[r²SCAN] triclinic Sn4S7Se in P1, No. 1, neutral selenium antisite on the tin site (SeSn) (site 4 of 4), 24-atom cell, from the pure elements (remark: doubtful: it includes the strain energy of another functional's geometry): formation energy E_f = 2.47 eV